Computed values

TlZr2AsSe2 (P-6m2) by r²SCAN+rVV10 -> formation energy -1.24 eV per atom
copper manganese selenide (CuMnSe2) (I-42d) by the study of a magnetic slab (r²SCAN) -> surface enhancement of the magnetic moment of the most magnetic element -0.15 μ_B
cesium copper oxide (CsCu3O4) (P4/mmm) by r²SCAN+U+rVV10, with faces that a learned potential relaxed and DFT didn't -> energy of formation of a 5 nm nanocrystal based on surface slabs optimised with an ML potential instead of DFT -0.809 eV per atom
CuAuAl intermetallic (I4mm), (110) slab, slab: large by r2SCAN meta-GGA -> Ead of H using r²SCAN 0.15 eV, r2SCAN Ead(CO) -0.62 eV, r²SCAN adsorption energy difference ΔE_H − ΔE_CO 0.76 eV
lithium magnesium aluminum telluride (LiMg3AlTe5) (C222) by r2SCAN meta-GGA -> theoretical density 3.83 g/cm3, E_compound − E_competing phases 8 meV per atom, E_coh per atom 3.14 eV per atom
Sc2Zr3Ir3Cu2Sn2Sb3 (Imm2) by r²SCANh -> formation energy -0.96 eV per atom
PrNi4Ru (Cmmm), (041) surface by r2SCAN meta-GGA -> surface energy σ 1.98 J/m^2
GeMoO4 (P2/c) by r²SCAN+U -> theoretical density 6.27 g/cm3, E_compound − E_competing phases 41 meV per atom